DFT results

When W (space group I4/mmm) is calculated with DFT (LDA), the mean density of states in a window of roughly ±0.4 eV centred on E_F is 0.763 states/eV per atom.

When intermetallic WMoIrPt (space group Pmm2, No. 25) is calculated with DFT (PBE), the mean density of states in a window of roughly ±0.2 eV centred on E_F is 0.520 states/eV per atom, the average Fermi velocity is 5.212 10⁵ m/s, the shear modulus (VRH average) is 174.3 GPa, the VRH Young's modulus is 439.6 GPa, the ν (Hill average) is 0.261 and the longitudinal sound velocity v_l (polycrystalline) is 5.447 km/s.

We ran EAM (force field) on Ag2Al3 (space group P-3m1) and found that its V/N is 19 Å^3/atom.

When CuCo2InO4 (space group C2/m) (-1% biaxial strain in the (001) plane) is calculated with DFT (PBEsol), the lattice constant a is 12.24 Å, the unit cell dimension b is 2.814 Å, the unit-cell edge length c is 4.916 Å, the theoretical density is 7.108 g/cm3, the average nearest-neighbour interatomic distance is 1.932 Å and the min. Cu–1NN distance is 2.016 Å.